Computed values

Sc incorporated on the C sublattice in zinc-blende silicon carbide (charge state +3, off-site Sc (interstitial–vacancy-like), free-carrier scattering neglected, defect concentration 1×10²⁰ cm⁻³) was studied in HSE06 (partly with r2SCAN force constants) + T-matrix and Boltzmann transport (remark: the same calculation in r2SCAN missed its lab check on dopants that give free carriers; from a small supercell, whose images affect the defect strongly; rough, as an atom is too loosely held to be harmonic), where its LTC at 300 K with the defect modelled solely by its mass difference ΔM equals 330 W/m·K.